DFT results

ScVAl₄ (space group No. 216) by r2SCAN meta-GGA => maximum local magnetic moment 1.82 μ_B, spontaneous magnetization 0.12 T, spin polarization ratio at the Fermi energy (absolute value) 19 %, FM stabilisation energy against the most favourable competing order 12 meV per magnetic atom
LiReO₄ (space group No. 216) by r2SCAN meta-GGA => formation energy -1.98 eV atom⁻¹; vs experiment: LiReO4 (phase not stated): formation enthalpy = -1.8317 eV/atom (298.15 K)